Calculations on Ba$_{2}$MgPt$_{3}$Ge$_{4}$ in P$\bar{4}$m2 with DFT (r2SCAN) yield a computed VBM–CBM gap of 0.00 eV.